the 180° domain wall on (11-20) in wurtzite Al0.750Lu0.250N, the armchair inversion boundary, one random arrangement of 240 sites
functional: PBEsol on r2SCAN+rVV10 geometries
remark: not checked against measurements
areal energy density of the domain wall: 248 mJ/m²
average domain wall migration barrier per unit area for a one-step advance of a flat wall: 179 mJ/m²

(010) 180° domain wall in orthorhombic Pca21 Hf₀.₈₀₆Ce₀.₁₉₄O₂, tetragonal distortion of equal sign in both domains, polar layers at the same height, 1 random configuration, cell size 216 sites
functional: PBEsol on r2SCAN+rVV10 geometries
remark: not checked against measurements; a layer may have turned towards the monoclinic phase; the walls aren't all flat
areal energy density of the domain wall: 165 mJ/m²

(010) 180° domain wall in orthorhombic Pca21 HfO₂, tetragonal pattern retained, polar layers in registry, ε_a = +3% and ε_b = 0% normal to the polar axis
functional: r2SCAN+rVV10
remark: not checked against measurements; the functionals may have ended in unlike forms of the wall
areal energy density of the domain wall: 343 mJ/m²

(110) 180° domain wall in orthorhombic Pca21 ZrO₂, a twin that exchanges a and b, by the operation (b,a,-c)
functional: DFT (PBEsol)
remark: not checked against measurements
areal energy density of the domain wall: 466.6 mJ/m²
energy barrier for collective wall migration by one step (O remains in its cation tetrahedron): 38.2 mJ/m²
polarization jump across the domain wall, O kept within its cation tetrahedron: 108.8 μC/cm2